* SbPbAsO₆ (P312), (11-20) facet, film 7.8 angstroms in thickness: GGA-PBEsol (remark: doubtful: it includes the strain energy of another functional's geometry) surface energy 0.93 J/m^2